Heusler Fe₂TiSi | DFT (r2SCAN) | elastic shear modulus: 171.4 GPa | Young modulus: 419 GPa
rhombohedral lanthanum titanium rhenium oxide La₁₆Ti₁₁ReO₄₈ (R3̄, #148) | r2SCAN+U | elastic shear modulus: 76 GPa | Young modulus: 198 GPa
orthorhombic Nb₄SiC₂ (Cmcm, #63) | DFT (r2SCAN) | elastic shear modulus: 120 GPa | Young modulus: 308 GPa
monoclinic SrB₂O₃(OH)₂ (P2₁, #4) | r2SCAN+rVV10 | elastic shear modulus: 53 GPa | Young modulus: 133 GPa
tetragonal intermetallic FeAl₃ (P4/mmm, #123) | DFT (r2SCAN) | elastic shear modulus: 69 GPa | Young modulus: 174 GPa [lab value: FeAl3 (C2/m): Young's modulus = 136 GPa]
orthorhombic chromium osmium oxide CrOsO₄ (Pnc2, #30) | DFT (r2SCAN) | elastic shear modulus: 117 GPa | Young modulus: 301 GPa
monoclinic iron oxide Fe₉O₁₄ (P2₁/c, #14) | r2SCAN+U | elastic shear modulus: 87 GPa | Young modulus: 228 GPa
rhombohedral terbium molybdenum sulfide TbMo₆S₈ (R3̄, #148) | DFT (r2SCAN) | elastic shear modulus: 48 GPa | Young modulus: 124 GPa
cubic iron cobalt beryllium silicide Fe₃CoBe₁₆Si₄ (P4̄3m, #215) | DFT (r2SCAN) | elastic shear modulus: 166 GPa | Young modulus: 380 GPa
cubic intermetallic FrAu (Pm3̄m, #221) | DFT (r2SCAN) | elastic shear modulus: 8 GPa | Young modulus: 20 GPa
monoclinic Cs₂Ag₄CdFe₆F₂₆ (C2/m, #12) | DFT (r2SCAN) | elastic shear modulus: 20 GPa | Young modulus: 52 GPa
orthorhombic strontium rhodium oxide Sr₂RhO₅ (P2₁2₁2₁, #19) | DFT (r2SCAN) | elastic shear modulus: 48 GPa | Young modulus: 123 GPa